Within r2SCAN+rVV10, Cu on Mg's site in MgZnSe2 (space group P-4m2) (an ordered alloy) (remark: the spin is unsure) is found to have a number of unpaired electrons in the +1 charge state of 2, a number of unpaired electrons in the 0 charge state of 1, a number of unpaired electrons in the -1 charge state of 0.0, a m_loc(Cu), q = +1, PAW-sphere projection of 0.46 μB and a m_loc(Cu), q = 0, PAW-sphere projection of 0.38 μB.

A Cu-on-Zr substitution (Cu_Zr) in O4SiZr (space group No. 141) was studied in DFT-r2SCAN (remark: the spin is unsure), where its number of unpaired electrons in the +1 charge state equals 2, its number of unpaired electrons in the 0 charge state equals 3, its number of unpaired electrons in the -1 charge state equals 2, its number of unpaired electrons in the -2 charge state equals 1, its number of unpaired electrons in the -3 charge state equals 0.0 and its m_loc(Cu), q = +1, PAW-sphere projection equals 0.99 μB.

The Co interstitial (Co_i) in MgSe4Zn3 (space group No. 215) (ordered phase of the alloy) was studied in DFT-r2SCAN (remark: a lower state may be missing), where its number of unpaired electrons in the +2 charge state equals 3, its number of unpaired electrons in the +1 charge state equals 2, its number of unpaired electrons in the 0 charge state equals 1, its m_loc(Co), q = +2, PAW-sphere projection equals 2.37 μB, its m_loc(Co), q = +1, PAW-sphere projection equals 1.88 μB and its m_loc(Co), q = 0, PAW-sphere projection equals 1.22 μB.

Within DFT-r2SCAN, the Cr interstitial (Cr_i) in wurtzite BeO (space group No. 186) (remark: a lower state may be missing) is found to have a number of unpaired electrons in the +4 charge state of 2, a number of unpaired electrons in the +3 charge state of 3, a number of unpaired electrons in the +2 charge state of 2, a number of unpaired electrons in the +1 charge state of 1, a number of unpaired electrons in the -2 charge state of 2 and a number of unpaired electrons in the -3 charge state of 3.

W on Si's site in HfSiO4 (space group I41/amd) was studied in DFT-r2SCAN (remark: the spin is unsure), where its number of unpaired electrons in the +2 charge state equals 0.0, its number of unpaired electrons in the +1 charge state equals 1, its number of unpaired electrons in the 0 charge state equals 2, its number of unpaired electrons in the -1 charge state equals 3, its number of unpaired electrons in the -3 charge state equals 1 and its number of unpaired electrons in the -4 charge state equals 0.0.

Interstitial As in Mg3CdTe4 (space group P-43m) (an ordered alloy) was studied in r2SCAN+rVV10 (remark: the spin is unsure; a lower state may be missing), where its number of unpaired electrons in the +1 charge state equals 0.0, its number of unpaired electrons in the 0 charge state equals 1, its number of unpaired electrons in the -1 charge state equals 0.0 and its m_loc(As), q = 0, PAW-sphere projection equals 0.24 μB.

Within DFT-r2SCAN, interstitial Ta in InAlP2 (space group P-4m2) (remark: the spin is unsure; a lower state may be missing) is found to have a number of unpaired electrons in the +4 charge state of 1, a number of unpaired electrons in the +2 charge state of 3, a number of unpaired electrons in the +1 charge state of 2, a number of unpaired electrons in the 0 charge state of 1, a number of unpaired electrons in the -1 charge state of 0.0 and a m_loc(Ta), q = +4, PAW-sphere projection of 0.37 μB.

Within r2SCAN+rVV10, a Pt-on-Cd substitution (Pt_Cd) in wurtzite CdS (space group No. 186) (remark: the spin is unsure) is found to have a number of unpaired electrons in the 0 charge state of 2, a number of unpaired electrons in the -1 charge state of 1, a m_loc(Pt), q = 0, PAW-sphere projection of 0.99 μB and a m_loc(Pt), q = -1, PAW-sphere projection of 0.49 μB.